DFT results

Q: What does r2SCAN+rVV10 give for a surface Al atom (bonded to 9 Al, and to Ga of the adsorbate; level with the adsorbate-free surface's top heavy atom; one of 3 alike) beside the adsorbed product of the step GaMe3 → GaMe2* + Me* on bare Al(111) surface (areal coverage of 0.91 per square nanometer) (remark: the product may have lower forms)?
A: The d_min(Al–Al) is 2.78 Å, the length of the longest aluminum–aluminum bond is 2.89 Å and the bond length between surface Al and adsorbate Ga is 2.81 Å.